First-principles data

indium monophosphide (InP), vacancy-carbon pair (Vac_P–C_P), charge +2, atom: P with 4 In at 2.49 to 2.61 Å, 4.2 Å from the defect / PBEsol ΔSCF on r2SCAN geometries (remark: such values missed their lab check, which had only other elements; one k-point can split like atoms by about 0.3 eV) / P 2p binding energy shift with respect to the pristine bulk 0.58 eV